Simulation summary

Task: estimate the r2SCAN result for Sc2Se2S (C2/m) (remark: without LO-TO splitting).
Answer: highest-frequency Γ mode without LO–TO splitting 322 cm^-1

Task: estimate the PBEsol+U result for BaMn2P2 (I4/mmm) (remark: without LO-TO splitting).
Answer: highest-frequency Γ mode without LO–TO splitting 291 cm^-1